Simulation summary

## ilmenite nickel titanium trioxide, Al substituting for Ti, 1 in 8
PBEsol results
remark: not the ground state
substitution energy: 1.79 eV

## PdNiGe (P4/nmm), Cd substituting for Ni, 1 in 8
HSE06 results
substitution energy: 2.78 eV

## Fr2AlSb2 (C2/c), Cd substituting for Al, 1 in 6
mBEEF results
remark: doubtful: it includes the strain energy of another functional's geometry
substitution energy: 0.85 eV

## L12 TiPt3, Be substituting for Pt, 1 in 24
PBEsol results
substitution energy: 1.04 eV

## TiIr2Ga (P4/mmm), Sn substituting for Ga, 1 in 8
r2SCAN+SOC results
substitution energy: 1.20 eV

## barium nickel trioxide (P6_3mc), Ta substituting for Ni, 1 in 6
PBEsol results
substitution energy: -6.09 eV

## In5Ga3P8 (P1), Sn substituting for In (site 1 of 5), 1 in 10
PBEsol results
remark: doubtful
substitution energy: 1.07 eV

## YAlGeO5 (Pbam), N substituting for O (next to 2 Ge), 1 in 20
PBEsol results
substitution energy: 5.19 eV

## In4Al3As7 (Imm2), S substituting for As (next to 3 Al and 1 In), 1 in 14
PET-MAD-S 1.6+D3(BJ) (machine-learned potential) results
substitution energy: -0.52 eV

## Cs2PtP2 (C2/c), As substituting for P, 1 in 12
SOGGA11 results
remark: doubtful: it includes the strain energy of another functional's geometry
substitution energy: 0.09 eV

## ZrPtS3Se (P3m1), Sb substituting for S (site 3 of 3), 1 in 12
r2SCAN+rVV10 results
remark: doubtful: it includes the strain energy of another functional's geometry
substitution energy: 3.10 eV

## cubic Hf3N4 (I-43d), Cr substituting for Hf, 1 in 12
SevenNet-l3i5 (machine-learned potential) results
substitution energy: 3.97 eV